Computed values

* the reaction Al(C2H5)3* → Al(C2H5)2* + C2H5* on Al-terminated θ-CuAl2(001) precovered with 1.1 iPr-amd per nm², 1.83 nm² cell, iPr-amd: N,N'-diisopropylacetamidinate: rev-vdW-DF2 (remark: this method missed its lab check on clean surfaces' barriers; no saddle was found on the path) highest energy on the proposed pathway, relative to the vapour-phase reactant -1.06 eV
* reaction Ru(EtCp)(dmpd)* → Ru(dmpd)* + (EtCp)* on Ru(10-15) precovered with 5.9 CO per nm², 1.69 nm² cell, dmpd: 2,4-dimethylpentadienyl: r²SCAN+rVV10//rev-vdW-DF2 (remark: the same calculation in rev-vdW-DF2 missed its lab check on clean surfaces' barriers; any barrier to entering the layer is left out; no saddle was found on the path) highest energy on the proposed pathway, relative to the vapour-phase reactant -4.11 eV